r2SCAN+rVV10 gives an N atom (bonded to N and O) of intact adsorbed N2O on Ru(0001) with one hcp-bound O atom per four top-layer Ru atoms (2×2 periodicity) (adsorbate coverage of 0.99 per nm²) (remark: at best metastable, as a reacted form is lower) a d_N-N of 1.13 Å, a bond length d(N-O) of 1.18 Å and a height above the topmost non-hydrogen atom of the adsorbate-free surface of 2.0 Å. r2SCAN+rVV10 gives an N atom (in N2O; bonded to N, and to C of the surface; accepting an H bond from O) of reacted N2O (turned into CH3N2O (with CH3 from the slab, on Si)) on low-cristobalite SiO2 (101) facet carrying trimethylsilyloxy groups at 2.4/nm² and OH at 2.4/nm² (adsorbate coverage of 0.61 per nm²) (remark: one of several forms of this termination; other products may be lower) a d_N-N of 1.23 Å, a d(N–C_surf) of 1.46 Å, a d(H···A) of the H-bond accepted from O of 2.38 Å and a height above the topmost non-hydrogen atom of the adsorbate-free surface of -0.8 Å. r2SCAN gives interstitial N in gallium nitride (defect charge -1, Cs point symmetry) a N-N bond distance at the defect site of 1.449 Å and a net integrated spin magnetization of 0 μB. HSE06 at r2SCAN's lattice gives N on O's site next to N on O's site in monoclinic HfO2 (P21/c) (charge +2, at a 3-fold site of O, C1 symmetry) (remark: the ground state's spin is unsure) a N-N bond distance at the defect site of 1.260 Å.